Computed values

Task: estimate the SCAN result for PdTe3Se2 (P2/m) (remark: doubtful: it includes the strain energy of another functional's geometry).
Answer: E_mix (ref. PdTe5 and PdSe5, both P2/m) -35.71 meV per atom